Computed values

Al7P2As2Sb3 [R3m]
functional: MACE-MPA-0 (machine-learned potential)
C44: 27.31 GPa
isotropic Poisson ratio (VRH): 0.315
empirically predicted hardness H_V: 4.462 GPa

HfPtS4 [P2/m], 2D slab, 2-layer
functional: GLLB-SC
theoretical min. direct gap: 1.828 eV

(001) HfTe2 surface [Fd-3m], 14.1-Å-thick slab
functional: DFT-PBE
E_vac − E_F: 4.98 eV

C15 TiCo2 [Fd-3m], neutral Co vacancy, 24-atom cell, Ti-rich
functional: DFT-PBEsol
remark: doubtful: the cells may be in different spin or electronic states, so their differences needn't come from the stated change
ΔE_f: 1.69 eV